Computed values

Within r2SCAN, an In atom (bonded to 5 O; 3.73 Å from the defect) at an O vacancy holding one H (charge -1; as H on metal; the missing O was bonded to 2 Ga; nearest metals Ga at 1.9 Å, Ga at 2.3 Å, Zn at 2.6 Å, Ga at 2.9 Å and Zn at 3.0 Å) in a-In–Ga–Zn–O with cation ratio In:Ga:Zn = 1:4:1 (remark: not checked against measurements; a learned potential made the glass; metals trap two of the electrons, and in HSE06 such forms are almost never as stable as charge +1; without the cell's charged background, about 0.2 eV higher per unit of positive charge; with the core hole its sign may differ) is found to have an In 1s binding energy shift in the initial-state approximation, relative to the In mean in the pristine film of -0.32 eV and an In 1s BE shift (initial state only, same atom, defective minus pristine) of 0.12 eV.

CH3NC(CH3)NCH2 on the Co/Si-terminated (110) surface of CoSi2 was studied in r2SCAN+rVV10//rev-vdW-DF2 (remark: the same calculation in rev-vdW-DF2 missed its lab check), where its adsorption energy (negative values indicate binding) equals -3.74 eV and its formation energy (gas-phase references: CH4, NH3, H2) equals 3.18 eV.

An O atom (bonded to 4 Al at 1.78 to 2.03 Å; 1.5 Å into the amorphous Al2O3 from the interface) in a stack of amorphous Al2O3 with an orthorhombic HfO2(100) overlayer was studied in HSE06 ΔSCF (remark: atoms' shifts narrowly missed their lab check; one small model of the interface), where its EB − ⟨EB⟩ for O 1s (average taken inside the amorphous Al2O3) equals -0.31 eV.

Within PBEsol, the band of the Hf-C stretch of CH3 bonded to Hf (mixed with the Hf-O stretch of O bonded to C and Hf; one mode per cell) at the reacting site after the step O-H* + Hf(MeCp)2Me(OMe) → O-Hf(MeCp)Me(OMe)* + MeCpH on (101)-oriented alpha-cristobalite SiO2 with 4.9 Q3 Si-OH surface sites per nm² (1.6 nm² per periodic cell) (remark: not checked against measurements; the product may have lower forms) is found to have an IR intensity per cell with the field normal to the surface of 0.1 km/mol.

Within HSE06, a substitutional Y impurity at the Zr site (Y_Zr) in monoclinic ZrO2 (space group P21/c) (charge +1, spin 1, about C1 symmetry, nucleus: Y with 7 O at 2.17 to 2.37 Å, part of the defect, 2.37 Å from the atom with the most spin) (remark: a lower, rearranged state exists; the isotropic part lacks core polarization) is found to have a smallest-magnitude principal component of A(⁸⁹Y) of 2.14 MHz, a ⁸⁹Y HFC principal value (middle in magnitude) of 2.65 MHz and a ⁸⁹Y hyperfine A-tensor eigenvalue of largest magnitude of 2.90 MHz.

the reaction TiCpCl3* → TiCl3* + (Cp)* on Si/Ti-terminated Ti5Si3(0001) was studied in RPBE//rev-vdW-DF2 (remark: the program warned about an electronic state; it probably has a faster way to split; the saddle is mainly another motion than the bond's breaking), where its activation barrier relative to the adsorbed reactant equals 1.49 eV and its TS energy vs. gas-phase reactant equals 0.45 eV.

Al-site Na at an a+c mixed threading dislocation (TMD) in AlN (space group P63mc) (slip vector 1/3⟨11-23⟩, slip plane (1-100), line sense [0001], minimum-energy core found, single defect in a cell 10.0 Å long along the line) was studied in r2SCAN (remark: not checked against measurements), where its Fermi level above the bulk VBM at which the defect at the core changes between charge states 0 and -2 equals 1.94 eV, its (+1/0) transition level above the bulk valence band maximum for the defect in bulk material equals 0.54 eV, its (0/-1) transition level above the bulk valence band maximum for the defect in bulk material equals 0.85 eV and its (-1/-2) transition level above the bulk valence band maximum for the defect in bulk material equals 1.41 eV.

the reaction Mo(PhEt)2* → Mo(PhEt)* + PhEt* on Mo(110) precovered with 9.1 O per nm² (1.75 nm² cell, PhEt: ethylbenzene) was studied in rev-vdW-DF2 (remark: this method missed its lab check on clean surfaces' barriers; includes a transfer of charge that depends on the cell, and is probably overstated; the path may rise further; only an estimate, as no saddle converged), where its activation barrier relative to the adsorbed reactant equals 0.94 eV.

Within DD-RSH-CAM, P on Mg's site in MgZnO2 (space group Pmc21) (an ordered alloy) (remark: this charge state isn't settled) is found to have a P–O nearest-neighbour bond length for charge +3 of 1.54 angstrom, a P dopant offset from the lattice site at q = +3 of 0.05 angstrom, a P–O nearest-neighbour bond length for charge +2 of 1.54 angstrom, a P dopant offset from the lattice site at q = +2 of 0.05 angstrom, a P–O nearest-neighbour bond length for charge +1 of 1.61 angstrom and a P dopant offset from the lattice site at q = +1 of 0.13 angstrom.

An O atom (bonded to 1 Ga and 2 Zn; 3.61 Å from the defect) at an O vacancy holding one H (charge +1; as H on metal; the missing O was bonded to 2 In and 2 Zn; nearest metals Zn at 1.9 Å, In at 2.0 Å, Zn at 2.3 Å, In at 2.4 Å and Ga at 3.4 Å) in amorphous InGaZnO4 (cooled at 3 K/ps) was studied in r2SCAN (remark: such values missed their lab check; a learned potential made the glass), where its C_Q (e²qQ/h) of ¹⁷O equals 5.05 MHz and its quadrupolar asymmetry parameter ηQ equals 0.43.

Within LAK on r2SCAN geometries, GaAlAs2 (P-4m2) with Be on 3.12% of the Ga sites (3.4×10²⁰ cm⁻³) (ordered alloy, periodic array of neutral dopants, at the undoped r2SCAN lattice, no spin-orbit coupling) (remark: not checked against measurements) is found to have an rms hole–defect scattering matrix element of the dopant multiplied by supercell volume Ω, for q = 0.48 Å⁻¹ at 0.17 eV from the valence band maximum of 24 eV Å³.

Within binary-encounter-Bethe (BEB) theory on Hartree-Fock orbitals with an ωB97M-V threshold, gaseous NFBr (name: bromofluoronitrogen) (remark: this method missed its lab check) is found to have a maximum total EI cross section of 5.99 Å².

A free-standing 1.16 nm thick (100) film of Mo3Si (space group Pm-3n) (9 atomic layers, both faces Mo/Si-terminated) was studied in PBEsol + non-self-consistent spin-orbit coupling on rescaled r2SCAN geometries, where its N(EF) equals 0.591 states/(eV atom).

Within HSE06 ΔSCF on r2SCAN+rVV10 geometries, a Mo atom (in C5MoO5; bonded to 5 C, and to Si and Ge of the surface) of reacted Mo(CO)6 (split into C5MoO5 (on Ge and Si) and CO (on Si)) on clean Si0.5Ge0.5(100)-p(2×2) with buckled dimers (adsorption density 0.82 nm⁻²) (remark: not checked against measurements; one random arrangement of the alloy; other products may be lower; less sure for a transition metal in a compound) is found to have a Mo 3d5/2 BE shift from Mo bonded to 6 C in gaseous hexacarbonylmolybdenum of -1.53 eV.

Within r2SCAN+rVV10, an isolated P atom on free-standing pristine single-layer 1H-WSe2 (remark: r2SCAN+rVV10 missed the one such barrier measured; bonds of the sheet break open; a trap on the path costs more to leave; the atom probably desorbs more easily than it passes) is found to have a penetration barrier through the sheet from the landing site of 2.04 eV.

Within HSE06, Os on Al's site in α-Al2O3 (space group R-3c) (charge -2, spin 1/2, about C1 symmetry, nucleus: Os with 6 O at 2.08 to 2.39 Å, part of the defect and with the most spin) (remark: transition-metal guests' couplings missed their lab check; this charge is never the stable one; much of the isotropic part may be the PAW potential's error; the PAW potential made test molecules' isotropic parts too large; the orbital term is left out, and may be large; the isotropic part lacks core polarization; in a test radical the isotropic part was over 25% off the all-electron value) is found to have a ¹⁸⁹Os isotropic hyperfine coupling constant of 810 MHz.

Within rev-vdW-DF2, the reaction Ti(CH3CH(CH2)CH3)CpCl2* → Ti(CH3C(CH2)CH3)CpCl2* + H* on Al-terminated γ-TiAl(110) (remark: the barrier may be far too high, as the path may not begin at the reactant's lowest pose; further bonds break past the saddle) is found to have a stretched C-H bond length in the TS geometry (bond breaking) of 1.56 angstrom, a net QTAIM charge on the adsorbate in the transition state of -1.64 e and a ZPE(TS) − ZPE(reactant state) of -0.13 eV.

Within HSE06, Y on Hf's site next to interstitial H in HfZrO4 (space group Pc) (polar orthorhombic phase, Hf and Zr in alternate (001) planes, charge -1, spin 1/2, about C1 symmetry, nucleus: Hf with 7 O at 2.06 to 2.20 Å, 3.38 Å from the atom with the most spin) (remark: this charge is never the stable one) is found to have an atomic spin population (Voronoi partitioning) of 0.041 electrons, an integrated p spin density inside the atomic PAW sphere of 0.001 electrons and a d-projected spin magnetization within the atom's PAW sphere of 0.036 electrons.

Ta on Hf's site next to Y on Hf's site in monoclinic HfO2 (space group P21/c) (charge +1, spin 1/2, about C1 symmetry, nucleus: Hf with 7 O at 2.03 to 2.29 Å, 2.14 Å from the atom with the most spin) was studied in HSE06 (remark: the isotropic part lacks core polarization), where its ¹⁷⁷Hf A-tensor eigenvalue of smallest magnitude equals -16.5 MHz, its intermediate-magnitude principal value of the ¹⁷⁷Hf hyperfine tensor equals -17.5 MHz and its ¹⁷⁷Hf HFC principal value Aii (greatest in magnitude) equals -19.4 MHz.

Within r2SCAN on HSE06 geometries, the Cu–S complex (Cu_Zn–S_O) in zincite (ZnO) (charge 0, spin 1/2, about Cs symmetry, nucleus: O with 1 Cu at 1.91 Å and 3 Zn at 1.96 to 1.98 Å, 1.91 Å from the atom with the most spin, mean of 2 alike) (remark: in a test radical the isotropic part was over 25% off the all-electron value) is found to have a ¹⁷O Fermi contact term of -25.1 MHz and an anisotropic part b of the ¹⁷O hyperfine interaction (A∥ = a_iso + 2b) of -15.2 MHz.

Within RPBE, a single Co adatom on the Cu(111) surface alloy with 25 at.% Ir in the outermost layer (remark: not checked against measurements; the added element's arrangement is assumed) is found to have a minimum activation energy for surface diffusion by hopping of 0.648 eV.

Within HSE06, C on O's site with added H near the interface of amorphous SiO2 on amorphous InGaZnO4 (model 2) (3.4 Å into the amorphous InGaZnO4 from interface 2) (remark: one site in one model; includes a wider rearrangement of the stack; its depth differs with its charge; not checked against measurements) is found to have a H dissociation energy to interstitial H 5.0 Å into a-InGaZnO4, EF at the CBM of a-InGaZnO4 of 0.23 eV.

Within r2SCAN, a Zn atom (bonded to 4 O; 2.25 Å from the defect) at an O vacancy with one H 3.4 Å away (charge -1; as H on metal; the missing O was bonded to 2 In, 1 Ga and 1 Zn; the metals nearest to the vacant site are In at 1.9 Å, In at 1.9 Å, In at 2.5 Å, Zn at 2.5 Å and Ga at 3.3 Å) in a-In–Ga–Zn–O with cation ratio In:Ga:Zn = 3:1:1 (remark: such values missed their lab check; a learned potential made the glass; metals trap two of the electrons, and in HSE06 such forms are almost never as stable as charge +1) is found to have a ⁶⁷Zn quadrupolar coupling constant C_Q of -18.1 MHz and a quadrupolar asymmetry parameter ηQ of 0.78.

The Hf–Hf complex (Hf_Si–Hf_Si) in β-Si3N4 (charge -1, spin 1/2, about C1 symmetry, nucleus: Si with 4 N at 1.68 to 1.74 Å, 3.24 Å from the atom with the most spin) was studied in HSE06 (remark: the isotropic part lacks core polarization), where its isotropic hyperfine interaction with the ²⁹Si nucleus equals -6.39 MHz and its axial component b of the ²⁹Si hyperfine tensor (A∥ = a + 2b) equals -0.55 MHz.

an N vacancy near the interface of Al2SiO5 on GaN(0001) (0.8 Å into the GaN from interface 2, the N face, (000-1), of GaN against Al2SiO5) was studied in HSE06 (remark: one site in one model; includes a wider rearrangement of the stack; this method missed its lab check), where its defect transition level (+3/+1) above EV of GaN equals 0.75 eV.

The reaction SiH2Cl2(g) + H* → SiH2Cl* + HCl(g) (exchange with a surface group; the molecule's Cl atom bonds to the surface group's H atom, and the rest of the molecule stays on the surface) at a surface Ga atom on H-covered GaN(0001) (H on three top atoms in four, 1.05 nm² cell) was studied in r2SCAN+rVV10 (remark: not checked against measurements), where its forward barrier from an intermediate state equals 1.06 eV, its TS energy vs. separated reactants equals 0.17 eV, its reverse reaction barrier measured from an intermediate equals 0.63 eV and its max(Ej − Ei) over all states i and later states j of the reaction path, including the desorbed state equals 1.63 eV.

Within r2SCAN, CdTe (F-43m) with As replacing 3.12% of the Te atoms (4.5×10²⁰ cm⁻³) (ordered doping with neutral centers, lattice parameters constrained to undoped r2SCAN+rVV10 values, excluding spin-orbit coupling) (remark: the same calculation in HSE06 missed its lab check) is found to have a theoretical change in Eg on adding as many holes to the undoped host in jellium of 0.014 eV, a blue shift of the absorption edge of the undoped host at the same hole concentration in jellium of 0.261 eV, an optical mass of the pristine host at the same hole density with compensating jellium of 0.617 m_e and an unscreened plasma energy of the undoped host at the same hole concentration with a jellium background of 1.00 eV.

Within harmonic transition-state theory on r2SCAN+rVV10//rev-vdW-DF2, H loss from adsorbed SiH3N(CH3)2 to give SiH2N(CH3)2* and H* on the Co/Si termination of CoSi(100) after preadsorption of 4.3 PF3/nm² (slab cell with a surface area of 1.17 nm²) (remark: the same calculation in rev-vdW-DF2 missed its lab check on clean surfaces' barriers; the slab's lower magnetic state isn't used; may be too fast, as any rise to the separated fragments isn't counted) is found to have a log10 of the reactive uptake coefficient at 300 °C, excluding site blocking by the layer of 0.0.

An O atom (bonded to 1 Ga and 3 Zn at 1.88 to 2.10 Å) (the lower in coupling of 2 such) in a-In–Ga–Zn–O with cation ratio In:Ga:Zn = 1:3:6 (defect-free, melt-quenched sample 8) was studied in r2SCAN (remark: such values missed their lab check; a learned potential made the glass), where its C_Q (e²qQ/h) of ¹⁷O equals -1.86 MHz and its quadrupolar asymmetry parameter ηQ equals 0.54.

Within HSE06, N on Si's site near the interface of nitrided SiO2 on Si(001) (in the silicon, 2.6 Å away from interface 1) (remark: one site in one model; includes a wider rearrangement of the stack; its rebonding leaves an atom further out short of a bond; this method missed its lab check) is found to have a Fermi energy relative to the Si VBM at which charge states +1 and 0 are equally stable of 0.11 eV.

Within harmonic transition-state theory on r2SCAN+rVV10//rev-vdW-DF2, the splitting of surface-bound SiH4 into adsorbed SiH3 and one hydrogen adatom on the silicon-terminated (10-12) face of NbSi2 precovered with 5.2 iodine atoms per square nanometer (slab cell with a surface area of 1.53 nm²) (remark: the same calculation in rev-vdW-DF2 missed its lab check on clean surfaces' barriers; the surface itself rearranges; the layer rearranges into a higher form than its reference, and a lower one may exist) is found to have a log10 of the reactive uptake coefficient at 300 °C, excluding site blocking by the layer of -1.6.

Within RPBE//rev-vdW-DF2, Cl loss from adsorbed Al(CH3)2Cl to give Al(CH3)2* and Cl* on the Al/Ir termination of IrAl(110) after preadsorption of 2.9 CH2CHCH2/nm² (slab cell with a surface area of 1.02 nm²) (remark: the layer rearranges into a higher form than its reference, and a lower one may exist; the clean surface's value is doubtful) is found to have a difference in gas-referenced transition-state energy between the covered and clean surfaces (covered − clean) of 1.61 eV.